Simulation summary

- triclinic KSr₂La₂BiCu₃O₁₀ in P-1, #2: r2SCAN mean surface energy of the equilibrium shape 0.30 J/m², share of the equilibrium shape on its main form of face 78 %, flatness of the equilibrium shape 6.22, elongation of the equilibrium shape 1.23, sphericity of the equilibrium shape 0.52, formation energy of a 5 nm particle -2.102 eV per atom
- W2N in P63/mmc: r2SCAN density 17.38 g/cm³, energy above competing phases 73 meV/atom, states at Fermi level 0.53 per eV per atom [expt.: W2N (cubic, Fm-3m): density = 17.7 g/cm³]
- monoclinic CoNiSi₂(10-1) surface in P2₁/m, #11, ISPIN = 1: r2SCAN surface energy 2.25 J/m²
- cubic Hf₃TaFe₄Sn₄ in P-43m, #215: r2SCAN net magnetic moment 0.58 μB per atom